Simulation summary

With LDA, we obtain for WC (#186) (at the lattice parameters of WN) a mean carrier speed at the Fermi energy of 3.710 10⁵ m/s.

Calculations on YIn₂AlO₆ (#146) (under uniaxial strain of +1.6% in the [0001] direction, other dimensions fixed) with r2SCAN yield an average nearest-neighbour interatomic distance of 2.018 Å, a min. In–1NN distance of 2.118 Å and a longest In–X distance (X = first-shell neighbor) of 2.314 Å.